| Formula | Symmetry | System | Functional | Remark | Result |
|---|---|---|---|---|---|
| monoclinic Sr₃Ag₈Sn intermetallic | Cm | neutral Ar interstitial (Arᵢ), 36-atom supercell, referenced to the pure elements | PET-MAD-S 1.6 (machine-learned potential) | - | defect formation enthalpy ΔH_f 3.42 eV |
| orthorhombic strontium lanthanum niobium nitride (Sr₂LaNbN₄) | Pmn2₁ | neutral vacant N site (VN) (site 2 of 3), simulation box of 32 atoms | DFT-HSE06 | - | calculated largest energy gap near the Fermi level 0.960 eV; calculated energy separation between the highest filled and lowest empty states 0.371 eV; net spin magnetisation per cell 1 μB; maximum local spin moment 0.074 μB |
| tetragonal MgCuIn₄ intermetallic | I4/mcm | Mg-site Li (LiMg), on 1 of 4 sublattice sites | DFT-PBEsol | - | substitutional energy -0.44 eV |
| rhombohedral Ag3 F1 Se3 Te1 | R3m | - | DFT-r2SCAN | - | directional harmonic mean hole mass ⟨1/m_h*⟩⁻¹ 0.579 m_e; median energy of optical transitions 3.835 eV |
| tetragonal WMo₆ intermetallic | I4/mmm | (001)-oriented surface, film thickness 11.0 Å | optB88-vdW | doubtful: it includes the strain energy of another functional's geometry | surface energy σ 3.51 J/m^2 |
| α-ruthenium(III) iodide | R3̄ | 2D sheet, 3 monolayers | rVV10 | - | workfunction 5.43 eV |
| trigonal rubidium potassium arsenide (RbK₅As₂) | P3m1 | (112̄0)-oriented surface, film thickness 14.4 Å | DFT-HSE06 | - | IP 2.38 eV |
| tetragonal indium gallium telluride (In₂GaTe₃) | I4/mmm | - | TM | - | calculated band gap 0.00 eV |
| rhombohedral Cd7 Hg1 S7 Se1 | R3m | neutral S interstitial (Sᵢ), 48-atom supercell, referenced to the pure elements | r2SCAN+D3(BJ)-ATM | doubtful: it includes the strain energy of another functional's geometry | defect formation enthalpy ΔH_f 1.17 eV |
| tetragonal scandium iron phosphide (ScFe₄P₂) | P4₂/mnm | (100)-oriented surface, film thickness 10.2 Å | HISS | doubtful | workfunction 4.87 eV |
| tetragonal Br4 H1 K5 | I4/mmm | (100)-oriented surface, film thickness 9.2 Å | DFT-HSE06 | - | IP 5.10 eV |
| Heusler Co2MnGa | Fm-3m | Mg substituting for Co, 1 in 16 | DFT-r2SCAN | - | substitutional energy 0.78 eV |
| beta-Ti₃Au | - | Au-site W (WAu), on 1 of 8 sublattice sites | DFT-r2SCAN | - | substitutional energy 1.93 eV |
| Hf2 S3 Te1 | - | 2D sheet | DFT-HSE06 | - | IP 5.41 eV |
| tetragonal Zr₂FePd₉ intermetallic | P4/mmm | - | PBEsol+DMFT | - | highest long-lived on-site d-electron moment in the paramagnetic (PM) phase 3.002 μB; largest instantaneous d-shell magnetic moment 3.090 μB |
| orthorhombic molybdenum tungsten oxide (MoW₂O₈) | Amm2 | - | PBEsol+DMFT | - | highest long-lived on-site d-electron moment in the paramagnetic (PM) phase 0.163 μB; largest instantaneous d-shell magnetic moment 1.593 μB |